We ran r2SCAN on Sr₂LiAg₃Al₂Se₈ in P2 and found that its mean density of states in a window of roughly ±0.4 eV centred on EF is 0.282 states/eV per atom. We ran HSE06 on LaMo₂Si₂C in P4/mmm and found that its B0 is 183 GPa. When a neutral Au vacancy (next to 1 Au and 11 Cu) in Au3Cu13 in Amm2 (32-atom cell, Au-rich) is calculated with SevenNet-0 (machine-learned potential), the defect formation enthalpy ΔHf is 1.05 eV. When Rh2Al2Ge in C2/m is calculated with r2SCAN, the mean atomic volume is 15.3 Å^3/atom. We ran HSE06 on a (100) film of RhPd4Ni4 (about 8 Å thick (on the ordered crystal's own axes)) (remark: doubtful) and found that its electron work function is 4.49 eV. We ran r2SCAN on Ti4GaC2S in P-6m2 and found that its mean density of states in a window of roughly ±0.4 eV centred on EF is 0.325 states/eV per atom. We ran r2SCAN on a neutral antimony vacancy defect (next to 4 Al) in GaAl₄P₂Sb₃ in Imm2 (30-atom supercell, elemental reference states) and found that its defect formation enthalpy ΔHf is 3.59 eV. When Y₃Au₂Al in P4/mmm is calculated with r2SCAN, the mean atomic volume is 23.3 Å^3/atom. When the (110) surface of MgZr3Co2 in P4/mmm (8.6 Å film) is calculated with LDA (remark: doubtful: it includes the strain energy of another functional's geometry), the surface energy per unit area is 1.61 J/m^2. When Rh₂Ga₅ in C2/c is calculated with PBEsol, the B0 is 118 GPa. When InAlO₃ in Cmc2₁ is calculated with DD-r2SCANH, the strong optical absorption onset E_onset at 10 μm⁻¹ is 6.621 eV, the R at 589 nm is 6.754 %, the refractive index at 589 nm is 1.702, the k (589 nm) is 0.000, the refractive index at 193 nm is 1.987 and the k (193 nm) is 0.113. When a neutral gadolinium vacancy defect in KGdPdO₃ in C2/m (36-atom supercell, elemental reference states) is calculated with HSE06 (remark: doubtful: it includes the strain energy of another functional's geometry), the defect formation enthalpy ΔHf is 11.88 eV.